## WPt2 in Immm
DFT (r2SCAN) results
density of states within about 0.4 eV of the Fermi energy: 0.496 states/eV per atom

## Y<sub>2</sub>GaSnGe in P2<sub>1</sub>/m, gallium-site cadmium (Cd<sub>Ga</sub>), 1 in 6
DFT (PBEsol) results
density of states within about 0.4 eV of the Fermi energy: 0.567 states/eV per atom

## Pd<sub>8</sub>Te<sub>7</sub>Cl in P-3m1, far pair
DFT (PBEsol) results
density of states within about 0.4 eV of the Fermi energy: 0.526 states/eV per atom

## NbPtGe in P2<sub>1</sub>/m, neutral platinum vacancy defect (Vac<sub>Pt</sub>) (next to 4 Ge), 36-atom cell
optB88-vdW results
density of states within about 0.4 eV of the Fermi energy: 0.594 states/eV per atom

## L12 Ni<sub>3</sub>Sn in Pm-3m, tin-site silver (Ag<sub>Sn</sub>), 1 in 8
DFT (PBEsol) results
density of states within about 0.4 eV of the Fermi energy: 1.079 states/eV per atom

## Zr<sub>3</sub>TiN<sub>4</sub> in I4/mmm, zirconium-site hafnium (Hf<sub>Zr</sub>) (site 1 of 2), 8.33% Hf
DFT (PBEsol) results
density of states within about 0.4 eV of the Fermi energy: 0.387 states/eV per atom

## YSnSi in Fdd2
DFT (r2SCAN) results
density of states within about 0.4 eV of the Fermi energy: 0.378 states/eV per atom

## Ir<sub>2</sub>Co<sub>2</sub>PtAl<sub>5</sub> in C2/m
rMS-RPBEl results
density of states within about 0.4 eV of the Fermi energy: 0.347 states/eV per atom

## Ni<sub>3</sub>InSnSe<sub>2</sub> in R-3m, selenium-site tellurium (Te<sub>Se</sub>), 1 in 8
LAK results
density of states within about 0.4 eV of the Fermi energy: 0.458 states/eV per atom

## TaS2 in R-3m, Sc substituting for Ta, 25% Sc
rVV10 results
density of states within about 0.4 eV of the Fermi energy: 0.340 states/eV per atom

## GeSi12C3 in P1
r²SCAN+SOC results
density of states within about 0.4 eV of the Fermi energy: 0.102 states/eV per atom

## RhNiCu<sub>2</sub> in I-4m2, rhodium-site cobalt (Co<sub>Rh</sub>), 1 in 8
DFT (PBEsol) results
density of states within about 0.4 eV of the Fermi energy: 1.139 states/eV per atom
degree of spin polarisation around E<sub>F</sub>: -31.61 %
total magnetic moment per cell: 9.401 μB
highest spin magnetic moment among all atomic sites: 1.744 μB